Simulation summary

## ordered Sn0.5Ge0.5N in #46
GGA-PBEsol results
reciprocal of the direction-averaged inverse hole effective mass: 0.575 mₑ

## geikielite (magnesium titanium trioxide), at 2.5 gigapascals
GGA-PBEsol results
remark: doubtful
reciprocal of the direction-averaged inverse hole effective mass: 2.398 mₑ

## CsSb2Se4 in P-1
r²SCAN results
reciprocal of the direction-averaged inverse hole effective mass: 0.568 mₑ

## NaLaTi2O6 in Amm2, +2.4% biaxial strain in the (010) plane, other dimensions held
GGA-PBE results
remark: doubtful
reciprocal of the direction-averaged inverse hole effective mass: 1.300 mₑ

## Ba2SrZr2SnO9 in #156
GGA-PBE results
remark: doubtful
reciprocal of the direction-averaged inverse hole effective mass: 1.199 mₑ

## Sn2SSe in Pmn21, +3% biaxial strain in the (010) plane, other dimensions held
LDA results
reciprocal of the direction-averaged inverse hole effective mass: 0.536 mₑ

## ordered WS1.25Se0.75 in #156
PBE+D3(BJ) results
reciprocal of the direction-averaged inverse hole effective mass: 0.819 mₑ

## Cd2SnGeO6 in #146
GGA-PBE results
reciprocal of the direction-averaged inverse hole effective mass: 2.072 mₑ

## Sr2HfTiO6 in #87, +3.6% (001) biaxial strain
GLLB-SC results
remark: doubtful
reciprocal of the direction-averaged inverse hole effective mass: 1.903 mₑ

## TiSiC2 in P3m1, -1.2% biaxial strain in the (0001) plane
GGA-PBE results
remark: doubtful
reciprocal of the direction-averaged inverse hole effective mass: 0.854 mₑ

## SnGe2O6 in C2
r²SCAN results
remark: doubtful
reciprocal of the direction-averaged inverse hole effective mass: 4.707 mₑ

## CaPbSn2O6 in #25, in the unit cell of CaPbZr2O6
GGA-PBEsol results
remark: doubtful
reciprocal of the direction-averaged inverse hole effective mass: 2.153 mₑ

## ordered Ge0.5Si0.5O2 in #14, under uniaxial strain of +1% in the [001] direction
GGA-PBEsol results
reciprocal of the direction-averaged inverse hole effective mass: 1.256 mₑ
energy difference ΔE with respect to the unstrained lattice: 0.766 meV/atom
uniaxial stress σ (positive in tension): 2.760 GPa

## HfZrSi2O8 in #35, in the unit cell of HfZrTi2O8
GGA-PBE results
reciprocal of the direction-averaged inverse hole effective mass: 2.742 mₑ

## titanium orthosilicate in #31
GGA-PBE results
reciprocal of the direction-averaged inverse hole effective mass: 1.752 mₑ

## WMo3S4Se4 in P3m1, -2% biaxial strain in the (0001) plane
GFN1-xTB (tight binding) results
remark: doubtful: it relaxed to a cell whose proportions differ from the given one's by over 8%
reciprocal of the direction-averaged inverse hole effective mass: 1.313 mₑ
energy difference ΔE with respect to the unstrained lattice: 8.747 meV/atom
average in-plane stress (σxx + σyy)/2 (tensile > 0): -3.885 GPa

## 2H-elemental silicon, +1.5% (0001) biaxial strain
optB86b-vdW results
reciprocal of the direction-averaged inverse hole effective mass: 0.260 mₑ
energy difference ΔE with respect to the unstrained lattice: 6.175 meV/atom
average in-plane stress (σxx + σyy)/2 (tensile > 0): 3.187 GPa
experiment: unstrained Si (phase not stated): hole mass 0.16 m_e (smallest effective mass)

## W2Mo2S7Se in Pm, -1.6% biaxial strain in the (001) plane
r2SCAN+D3(BJ) results
reciprocal of the direction-averaged inverse hole effective mass: 0.807 mₑ
energy difference ΔE with respect to the unstrained lattice: 9.036 meV/atom
average in-plane stress (σxx + σyy)/2 (tensile > 0): -4.942 GPa

## ordered Mg0.4Zn0.6O in #44, -0.5% (010) biaxial strain
GGA-PBEsol results
reciprocal of the direction-averaged inverse hole effective mass: 1.210 mₑ
energy difference ΔE with respect to the unstrained lattice: 0.470 meV/atom
average in-plane stress (σxx + σyy)/2 (tensile > 0): -1.094 GPa

## InAl2PAs2 in #119
PW91 results
reciprocal of the direction-averaged inverse hole effective mass: 0.187 mₑ

## TaSbO5 in Pm, -0.8% biaxial strain in the (100) plane
LDA results
remark: doubtful
reciprocal of the direction-averaged inverse hole effective mass: 1.832 mₑ

## CsKTeCl6 in #216
GGA-PBEsol results
reciprocal of the direction-averaged inverse hole effective mass: 2.381 mₑ

## calcium selenogallate in #82
GLLB-SC results
reciprocal of the direction-averaged inverse hole effective mass: 1.188 mₑ

## Ag3NbS4 in #215
AM05+U results
reciprocal of the direction-averaged inverse hole effective mass: 0.735 mₑ
G_Hill: 15.11 GPa
Young's modulus E in the Hill approximation: 38.48 GPa
C11: 63.61 GPa
C12: 10.59 GPa

## ordered Ga0.8Al0.2N in #119
GGA-PBEsol results
reciprocal of the direction-averaged inverse hole effective mass: 0.427 mₑ

## GaB3N3P in P3m1, on the lattice of AlB3N3P
r2SCAN+D3(BJ) results
reciprocal of the direction-averaged inverse hole effective mass: 0.551 mₑ

## BaPbHf2O6 in #25
GGA-PBE results
remark: doubtful
reciprocal of the direction-averaged inverse hole effective mass: 1.593 mₑ

## Ba2ZrTiO6 in #225
GGA-PBE results
remark: doubtful
reciprocal of the direction-averaged inverse hole effective mass: 1.167 mₑ

## InGa2Sb2As in #156, at 6 gigapascals
r2SCAN+D3(BJ) results
reciprocal of the direction-averaged inverse hole effective mass: 0.112 mₑ

## BaAg2SnS4 in I222, +1% biaxial strain in the (001) plane
r²SCAN results
reciprocal of the direction-averaged inverse hole effective mass: 0.470 mₑ

## SbTaCl8 in #65, at 0.5 gigapascals
optB88-vdW results
reciprocal of the direction-averaged inverse hole effective mass: 1.117 mₑ

## lithium aluminum disulfide in #47
GGA-PBE results
reciprocal of the direction-averaged inverse hole effective mass: 0.641 mₑ